{"formula": "gaseous RhHCl2⁺", "case": "quartet, rearranged, cation of: dichlorohydridorhodium", "xc": "r2SCAN-D4//ωB97X-D3(BJ)", "electronic spin-state splitting E_doublet − E_quartet [eV]": 0.31}
{"formula": "gaseous TaBr2", "case": "name: tantalum dibromide", "xc": "PBE0-D3(BJ)//ωB97X-D3(BJ)", "remark": "the doublet is spin-contaminated, so the true gap may differ much; a ground state's spin is unsure", "electronic spin-state splitting E_doublet − E_quartet [eV]": 0.26}
{"formula": "gaseous TiCpBr⁻", "case": "quartet, anion of: bromo(cyclopentadienyl)titanium", "xc": "ωB97M-V//ωB97X-D3(BJ)", "remark": "the doublet is spin-contaminated, so the true gap may differ much; a ground state's spin is unsure", "electronic spin-state splitting E_doublet − E_quartet [eV]": 0.14}
{"formula": "gaseous ZrCpF⁻", "case": "quartet, anion of: (cyclopentadienyl)fluorozirconium", "xc": "PBE0-D3(BJ)//ωB97X-D3(BJ)", "remark": "a ground state's spin is unsure", "electronic spin-state splitting E_doublet − E_quartet [eV]": 0.16}
{"formula": "gaseous Zr(SH)", "case": "name: (sulfanyl)zirconium", "xc": "r2SCAN-D4//ωB97X-D3(BJ)", "remark": "the doublet is spin-contaminated, so the true gap may differ much; a ground state's spin is unsure; the neutral has a lower form", "electronic spin-state splitting E_doublet − E_quartet [eV]": 0.22}
{"formula": "gaseous NbO", "case": "name: niobium monoxide", "xc": "ωB97M-V//ωB97X-D3(BJ)", "remark": "the doublet is spin-contaminated, so the true gap may differ much", "electronic spin-state splitting E_doublet − E_quartet [eV]": 0.44}
{"formula": "gaseous Rh(OAc)⁻", "case": "quartet, anion of: (acetato)rhodium", "xc": "PBE0-D3(BJ)//ωB97X-D3(BJ)", "remark": "the doublet is spin-contaminated, so the true gap may differ much; a ground state's spin is unsure", "electronic spin-state splitting E_doublet − E_quartet [eV]": 0.12}
{"formula": "gaseous Ir(OH)⁺", "case": "quartet, cation of: hydroxoiridium", "xc": "ωB97M-V//ωB97X-D3(BJ)", "remark": "the doublet is spin-contaminated, so the true gap may differ much", "electronic spin-state splitting E_doublet − E_quartet [eV]": 0.28}
{"formula": "gaseous Mo(EtCp)H2", "case": "name: (ethylcyclopentadienyl)dihydridomolybdenum", "xc": "ωB97M-V//ωB97X-D3(BJ)", "electronic spin-state splitting E_doublet − E_quartet [eV]": 0.19}
{"formula": "gaseous RuOI", "case": "name: iodooxoruthenium", "xc": "ωB97M-V//ωB97X-D3(BJ)", "remark": "the doublet is spin-contaminated, so the true gap may differ much; a ground state's spin is unsure", "electronic spin-state splitting E_doublet − E_quartet [eV]": 0.05}
{"formula": "gaseous MoF4⁻", "case": "quartet, anion of: molybdenum tetrafluoride", "xc": "ωB97M-V//ωB97X-D3(BJ)", "remark": "the doublet is spin-contaminated, so the true gap may differ much", "electronic spin-state splitting E_doublet − E_quartet [eV]": 0.44}
{"formula": "gaseous Ta(NEt2)⁺", "case": "quartet, rearranged, cation of: (diethylamido)tantalum", "xc": "PBE0-D3(BJ)//ωB97X-D3(BJ)", "remark": "the doublet is spin-contaminated, so the true gap may differ much; a ground state's spin is unsure", "electronic spin-state splitting E_doublet − E_quartet [eV]": 0.29}